DFT results

Task: estimate the HSE06 on r2SCAN geometries result for an O atom (bonded to 1 Ga and 3 Zn; 2.84 Å from the defect) at an O vacancy holding one H (charge -1; as H on metal; the missing O was bonded to 1 Ga and 3 Zn; nearest metals Zn at 2.0 Å, Ga at 2.0 Å, In at 2.1 Å, Zn at 2.8 Å and Ga at 2.9 Å) in a-InGaZnO4 (cooling rate 3 K/ps) (remark: such values missed their lab check; a learned potential made the glass; metals trap two of the electrons, and in HSE06 such forms are almost never as stable as charge +1).
Answer: ¹⁷O quadrupole coupling C_Q (eQV_zz/h) -2.20 MHz